We ran r2SCAN meta-GGA on Ni4Au2Sn7 intermetallic [C2/m, #12] and found that its spectral width of the hyperbolic regime is 0.00 eV and its average interband contribution to Im(ε) in the 800–2500 nm range is 39.

When K5InMo4O16 [C2/c] is calculated with r2SCAN meta-GGA, the formation energy per atom is -2.23 eV atom⁻¹.

We ran r2SCAN meta-GGA on Pd5Ga2 [Pnma] and found that its ħω_p (intraband, unscreened) is 3.05 eV, its minimum Drude plasma frequency over polarization directions is 2.74 eV, its LSPR quality factor −ε′/ε″ (λ = 633 nm) is 0.26, its opaque-surface solar absorptance α_sol is 37 %, its luminous transmittance of a 10 nm thick film is 22 % and its spectral width of the hyperbolic regime is 0.00 eV.

We ran r2SCAN meta-GGA on K4B10O15(OH)4 [C2/c, #15] and found that its energy above hull (E_hull) is 0.0 meV atom⁻¹, its E_coh per atom is 5.82 eV atom⁻¹ and its mass density is 2.34 g/cc.

We ran r2SCAN meta-GGA on YVFe10Co intermetallic [Imm2, #44] and found that its formation energy per atom is -0.05 eV atom⁻¹.

We ran r2SCAN meta-GGA on V2RhGe [P21/m] and found that its Curie point is 526 K, its magnetic ordering temperature in the mean-field approximation is 858 K, its paramagnetic Curie temperature θp is -850 K and its magnon band width is 438 meV.

We ran r2SCAN meta-GGA on TiIr2 intermetallic [C2/m, #12] and found that its formation energy per atom is -0.81 eV atom⁻¹.

We ran r2SCAN+rVV10 on AgSn2Bi intermetallic [R-3m, #166] and found that its position of the reflectivity dip is 480 nm and its minimum reflectance of the dip is 75 %.

We ran HSE06 hybrid DFT on potassium calcium thorium oxide (K2CaThO4) [P2/m, #10] and found that its calculated energy gap is 4.96 eV.

We ran r2SCAN meta-GGA on MnFeAl [I4mm] and found that its mass density is 5.74 g/cc.

We ran r2SCAN meta-GGA on CrCo5 intermetallic [Amm2, #38] and found that its closest Co–Co contact distance is 2.45 Å and its dNN(Cr–Co) is 2.47 Å.

When La3Pd2In9 intermetallic [Immm, #71] is calculated with r2SCAN meta-GGA, the avg. Bader vol. (La) is 24.7 Å^3, the avg. Bader vol. (Pd) is 23.0 Å^3 and the avg. Bader vol. (In) is 25.3 Å^3.

We ran r2SCAN+U on CaFeF4 [I4/mcm] and found that its dNN(Fe–F) is 2.02 Å and its dNN(Ca–F) is 2.33 Å.

When C8H11N5O4 [P-1] is calculated with r2SCAN+rVV10, the dNN(H–N) is 1.01 Å, the dNN(H–O) is 1.05 Å, the dNN(C–H) is 1.08 Å, the dNN(C–O) is 1.23 Å and the dNN(C–N) is 1.31 Å.

We ran r2SCAN meta-GGA on La2Pd4AgZn3 [P-4m2] (remark: metallic, and in good metals electrons carry most of the heat) and found that its K/G is 4.87, its vl is 3.84 km/s, its transverse sound velocity is 1.54 km/s, its mean acoustic wave velocity is 1.75 km/s, its Debye characteristic temperature is 193 K and its minimum lattice thermal conductivity is 0.53 W/(m K).

When Ca2Cu3AuSn4 intermetallic [P-4m2, #115] is calculated with r2SCAN meta-GGA, the reflectance (λ = 450 nm) is 49 %, the reflectance (λ = 550 nm) is 42 %, the reflectance (λ = 633 nm) is 59 % and the reflectance (λ = 650 nm) is 61 %.